Calculated properties

rhombohedral Ag₂Au₅ (R-3m) was studied in PET-OMAD-S (machine-learned potential), where its lowest optical phonon at the zone centre (negative if imaginary) equals 23.51 cm⁻¹. A sheet of tin diselenide (SnSe₂) was studied in GGA-PBEsol, where its ionization potential equals 5.98 eV. tetragonal Ru₂SrBaO₆ (P4/mmm) was studied in GGA-PBE, where its density of states within about 0.2 eV of the Fermi level equals 0.473 states/eV per atom, its spin polarisation near the Fermi level equals -2.16 % and its largest spin moment on one atom equals 1.280 μB. Within GGA-PBE, Mo2N (I41/amd) is found to have a density of states within about 0.2 eV of the Fermi level of 0.669 states/eV per atom. Within PET-OMAD-S (machine-learned potential), orthorhombic zirconium titanate (ZrTiO₄) (Cmmm) ((100) in-plane biaxial strain of +0.8%) is found to have a volume of 11.6 Å³ per atom. hexagonal magnesium sulfide (MgS) (P6₃mc) (+3% equibiaxial strain in (0001), other strain components zero) was studied in r2SCAN+D4, where its hole mass (harmonic mean over directions) equals 0.743 m_e. A sheet of indium oxychloride (InOCl) was studied in optB86b-vdW, where its ionization potential equals 7.79 eV. Within optB86b-vdW, tetragonal PdCo₂Mn (P4mm) (under uniaxial strain of +3% in the [110] direction) is found to have a net magnetic moment of 1.84 μB per atom. In experiments on GaAs (cubic, F-43m), the electron mass is 0.067 m_e (300 K). 2H-gallium arsenide was studied in rev-vdW-DF2 (remark: doubtful: the gap is so narrow that the bands may be inverted), where its mean electron effective mass equals 0.02 electron masses. Within DFT-LDA, SnGeO2 (Cmc21) is found to have a volume of 15.3 Å³ per atom. Within DFT-LDA, rhombohedral AlGa₂InO₆ (R3) ((0001) in-plane biaxial strain of -3%) is found to have a mean electron effective mass of 0.26 electron masses. Within r²SCAN, rhombohedral Ti₃Hf₂C₅ (R-3m) is found to have a density of states within about 0.2 eV of the Fermi level of 0.132 states/eV per atom.